DFT results

Calculations on MgGeP2 in Fdd2 with r²SCAN yield a volume of 22.0 Å³ per atom.
With MACE-MPA-0 (machine-learned potential), we obtain for tetragonal Zr3Co2Cu in P4/mmm a lowest optical phonon at the zone centre (negative if imaginary) of 46.35 cm⁻¹.
With LDA, we obtain for a tetragonal AgCu2Al(110) slab in P4mm (t_film = 8.7 Å) (remark: doubtful: it includes the strain energy of another functional's geometry) a surface energy of 1.41 J/m².
Calculations on cubic KYRuH6 in F-43m with vdW-DF2 yield a computed widest gap near the Fermi level of 2.332 eV and a computed gap between filled and empty levels of 2.332 eV.
With optB88-vdW, we obtain for a tetragonal MnPdP(100) slab in P4/nmm (t_film = 9.1 Å) a magnetic moment of 0.87 μB per atom.
With r²SCAN, we obtain for the point defect Vac_{Ag}[0] (site 2 of 3) in monoclinic CaAg6Al6 in C2/m (cell size N_atoms = 26) a density of states within about 0.4 eV of the Fermi level of 0.281 states/eV per atom.
Calculations on the point defect Vac_{Al}[0] (next to 8 Al and 1 Fe) in triclinic LaFeAl11 in P-1 (vs. pure elements, 26 atoms/cell) with HSE06 (remark: doubtful: it includes the strain energy of another functional's geometry) yield a formation energy of 0.72 eV.
Calculations on the point defect Vac_{Ga}[0] (site 2 of 5) in monoclinic InGa5P6 in Pm (cell size N_atoms = 24) with PBE0 (remark: doubtful: the moment doesn't fit the electron count, so bands are partly filled on this k-mesh) yield a computed widest gap near the Fermi level of 1.515 eV, a computed gap between filled and empty levels of 0.000 eV, a net spin moment of the cell of 0.501 μB and a largest spin moment on one atom of 0.103 μB.
Calculations on the point defect Er_{Hf} in trigonal hafnium diboride (HfB2) in P-3m1 (1-in-18 replacement) with PBEsol yield a lattice constant a of 3.133 Å, a lattice constant c of 3.460 Å, a mean distance from the doped site to its 12 nearest neighbours of 2.518 Å and a change in volume per atom of 0.716 %.
With GAM, we obtain for a neutral P-on-Co antisite in BaCo2P2O8 in R-3 (52-atom cell) (remark: doubtful: the cells may differ in a second way, such as a distortion that only some of them made, so their differences needn't come from the stated change) a computed widest gap near the Fermi level of 0.563 eV.
With r²SCAN, we obtain for the point defect S_{O} in trigonal Sc9In3O2 in P-3m1 (1-in-4 replacement) a density of states within about 0.4 eV of the Fermi level of 0.877 states/eV per atom.
Calculations on a (001) thin film of ordered ScTa0.5Nb0.5Ge (thickness ~15 Å, Hf replacing the outermost Sc atoms) with HISS yield a density of states within about 0.2 eV of the Fermi level of 0.747 states/eV per atom.
With N12, we obtain for the point defect O_{i}[0] in hexagonal Hf10In3Sb3 in P-62m (vs. pure elements, 32 atoms/cell) (remark: doubtful: it includes the strain energy of another functional's geometry) a formation energy of -4.76 eV.
With MACE-MPA-0 (machine-learned potential), we obtain for an orthorhombic Ti2Ta2Zn(010) slab in Fmmm (t_film = 8.7 Å) a surface energy of 1.72 J/m².
Calculations on the point defect Sb_{Se} in monoclinic CdHg2S2Se in C2 (1-in-4 replacement) with LDA (remark: doubtful) yield a net spin moment of the cell of 0.000 μB and a largest spin moment on one atom of 0.000 μB.
Calculations on a monoclinic BaH4O2Br2(001) slab in C2/c (t_film = 3.8 Å) with r2SCAN+D3(BJ)-ATM yield a surface energy of 0.29 J/m².